According to linear response in PBEsol, Cu2LiSi (Fm-3m, no. 225) has a λep of 0.27.

At the linear response in PBEsol level, AgInSe2 (R-3m) shows a λep of 0.79.

According to linear response in PBEsol, TaTi2O (R-3m, no. 166) has a λep of 0.50.

According to linear response in PBEsol, ThSiI (P-3m1, no. 164) has a λep of 0.22.

According to linear response in PBEsol, theta-copper dialuminide (I4/mcm, no. 140) has a λep of 0.38.

According to linear response in PBEsol, NbLiSiAs (P4/nmm, no. 129) has a λep of 0.37.

At the linear response in PBEsol level, Tc4W3Zr (Im-3m, no. 229) shows a λep of 0.72.

According to linear response in PBEsol, Ti3ScN4 (I4/mmm, no. 139) has a λep of 0.55.

At the linear response in PBEsol level, TiSb2 (titanium diantimonide) (I4/mcm, no. 140) shows a λep of 0.10.

According to linear response in PBEsol, Tc2MoPH2 (P-6m2, no. 187) has a λep of 0.45.

At the linear response in PBEsol level, B2 TlMg shows a λep of 0.71.

At the linear response in PBEsol level, AgPd3Sr2 (P63/mmc, no. 194) shows a λep of 0.17.

According to linear response in PBEsol, Pd4H3 (R-3m, no. 166) has a λep of 0.47.

According to linear response in PBEsol, MoLiSiAs (P4/nmm, no. 129) has a λep of 0.26.

According to linear response in PBEsol, Al3TcSc3Ge2 (P-62m, no. 189) has a λep of 0.34.

According to linear response in PBEsol, ZrAl3-type InPd3 (I4/mmm, no. 139) has a λep of 0.07.

At the linear response in PBEsol level, HgTi2C (P63/mmc, no. 194) shows a λep of 0.23.

At the linear response in PBEsol level, GaTiHfC (P-3m1, no. 164) shows a λep of 0.21.

At the linear response in PBEsol level, Th2La (P4/nmm, no. 129) shows a λep of 0.70.

According to linear response in PBEsol, PdYSi3 (I4mm, no. 107) has a λep of 0.70.

At the linear response in PBEsol level, HfSiS (P4/nmm, no. 129) shows a λep of 0.15.

According to linear response in PBEsol, RhReNb6 (Pm-3, no. 200) has a λep of 0.65.

According to linear response in PBEsol, MoNbSc2C4 (R-3m, no. 166) has a λep of 0.84.

At the linear response in PBEsol level, Li2RhIn (F-43m) shows a λep of 0.26.

According to linear response in PBEsol, Be2Pt3Sr (P6/mmm, no. 191) has a λep of 0.28.

At the linear response in PBEsol level, AlMg3La2 (P63/mmc, no. 194) shows a λep of 1.03.

According to linear response in PBEsol, PtMgLiSb (F-43m, no. 216) has a λep of 0.20.

According to linear response in PBEsol, La2PI2 (P-3m1, no. 164) has a λep of 0.21.

At the linear response in r2SCAN level, SnLi3 (Fm-3m, no. 225) shows a λep of 0.45.

At the linear response in PBEsol level, LaRuN2 (P4/mmm) shows a λep of 0.56.

At the linear response in PBEsol level, NbTi2As (P42/mmc, no. 131) shows a λep of 1.20.

At the linear response in PBEsol level, PtBiBr (P4/nmm, no. 129) shows a λep of 0.62.